1. amorphous gallium-zinc oxide (1:2 Ga:Zn), Ga atom (neighbours O at 1.74, 1.76 and 1.79 Å; nearest metal Zn at 3.02 Å; 2.45 Å from the defect) at an O vacancy (charge +2; the missing O was bonded to 1 Ga and 2 Zn; nearest metals Zn at 2.4 Å, Ga at 2.4 Å, Zn at 3.0 Å, Zn at 3.2 Å and Zn at 3.5 Å): r2SCAN meta-GGA (remark: not checked against measurements; a learned potential made the glass; without the cell's charged background, about 0.2 eV higher per unit of positive charge; with the core hole its sign may differ) Ga 1s binding energy shift in the initial-state approximation, relative to the Ga mean in the pristine film 0.73 eV, initial-state contribution to the Ga 1s binding energy shift, referenced to the same atom with no defect present 1.50 eV